Calculated properties

Compound & Symmetry & measured & Functional & a-axis length [Å] & c lattice constant [Å] & Mass density [g/cm³] & Average distance from each atom to its closest neighbor [Å] & Smallest separation between any tungsten atom and another atom [Å] \\
\hline
hexagonal tungsten mononitride (WN) & P63mc & WN (phase not stated): density 15940 kg/m³, or 15.94 g/cm³ & DFT (PBEsol) & 2.887 & 6.399 & 14.23 & 1.987 & 1.987 \\